Calculations on LaOSe (I4/mmm) with r2SCAN yield a nearest neighbours (Se–Se) of 2.37 Å and a nearest neighbours (La–O) of 2.40 Å.
Calculations on In₂AuSr₂ (Amm2) with r2SCAN yield a reflectance (450 nm) of 44 %, a reflectance (550 nm) of 43 %, a reflectance (633 nm) of 56 % and a reflectance (650 nm) of 59 %.
Calculations on WNi₂Se₄ (I4̄2m) with r2SCAN+rVV10 yield a plasma frequency of 1.53 eV, a rms Fermi velocity of 1.76 ×10⁵ m/s, a resistivity times mean free path of 41.0 ×10⁻¹⁶ Ω m², a lowest plasma frequency of 0.20 eV, a highest plasma frequency of 1.87 eV and a resistivity times mean free path along best axis of 27.5 ×10⁻¹⁶ Ω m².
With r2SCAN, we obtain for Zn₅Sc₄Ca (P4/mmm) an interband ε2 (0.5 eV) of 37, an interband ε2 (0.75 eV) of 19, an interband ε2 (1 eV) of 14, an interband ε2 (1.25 eV) of 15, an interband ε2 (1.5 eV) of 19 and an interband ε2 (2 eV) of 15.
With HSE06, we obtain for Zn3Al2Se6 (R3) a calculated least direct gap of 2.85 eV and a calculated band gap with spin-orbit coupling of 2.78 eV.
Calculations on K2NaO(NO2) (I4cm) with r2SCAN shifted to the HSE06 gap yield a refractive index at long wavelengths of 1.77, an electronic permittivity of 3.12, a refractive index at 589 nm of 1.65, a birefringence at long wavelengths of 0.130, a birefringence at 589 nm of 0.376 and an onset of direct absorption at 1 per μm of 1.89 eV.
Calculations on Ag₂Y₆S (P2₁/c) with r2SCAN yield a magnetisation of 0.078 T and a spin polarisation at Fermi level of -1 %.
Calculations on Al₂Au₂Cu₃ (C2/m) with r2SCAN yield a states at Fermi level with spin-orbit coupling of 0.26 per eV per atom.